Calculated properties

optB88-vdW//rev-vdW-DF2 predicts that the reaction SiClOH* → OH* + SiCl* on Si-terminated Mo3Si(110) (remark: the same calculation in rev-vdW-DF2 missed its lab check) has an E$_a$ from the adsorbed reactant of 0.46 eV.